1. AlN(10-10) slab with a single H adsorbed on every top-layer N and a single NH2 on every top-layer Al, band of the Al-N stretch of NH2 bonded to Al (mixed with the motion of the slab's own bonds; one mode per cell) at the reacting site after the step N-H* + Hf(NMe2)4 → N-Hf(NMe2)3* + HNMe2, in-plane cell area of 0.9 nm²: r²SCAN+rVV10 (remark: noisy force constants; the product may have lower forms) longitudinal Cartesian force constant between the bonded atoms 15.5 eV/Å², relative weight of the specified vibration in the band 72 %